V7W2Mo2 in C2/m
functional: DFT (PBEsol)
DOS near EF (about ±0.4 eV): 1.090 states/eV per atom
Voigt–Reuss–Hill shear modulus: 57.02 GPa
Young's modulus E in the Hill approximation: 158.2 GPa
Poisson's ratio νH in the Hill approximation: 0.387
isotropic aggregate VP: 5.570 km s⁻¹
polycrystalline shear wave velocity: 2.388 km s⁻¹

NbV5Mo2 in I4/mmm, neutral vanadium monovacancy (next to 8 V), 32-atom host supercell
functional: hybrid DFT (HSE06)
DOS near EF (about ±0.4 eV): 0.978 states/eV per atom

B2 YIn in Pm-3m, Hf substituting for Y, 1 in 16
functional: hybrid DFT (HSE06)
DOS near EF (about ±0.4 eV): 0.476 states/eV per atom

Ba3MgO in Pm-3m, Zn substituting for Mg, sublattice concentration 1/8
functional: DFT (PBEsol)
DOS near EF (about ±0.4 eV): 0.927 states/eV per atom

Co2FeAl in Fm-3m, Cu substituting for Al, 1 in 8
functional: HISS
DOS near EF (about ±0.4 eV): 0.240 states/eV per atom
spin polarization near EF: -1.52 %
total spin moment per cell: 44.41 Bohr magnetons
maximum atom-resolved spin moment: 3.243 Bohr magnetons

FeIrO4 in I4_1md
functional: DFT (LDA)
DOS near EF (about ±0.4 eV): 0.588 states/eV per atom
maximum atom-resolved spin moment: 0.890 Bohr magnetons

rock salt CdSe, Hg substituting for Cd, sublattice concentration 1/16
functional: DFT (r2SCAN)
remark: doubtful
DOS near EF (about ±0.4 eV): 0.173 states/eV per atom

TiMo6Al in C2/m, neutral Mo vacancy (next to 2 Al, 4 Mo and 2 Ti), 24-atom cell
functional: hybrid DFT (HSE06)
DOS near EF (about ±0.4 eV): 0.595 states/eV per atom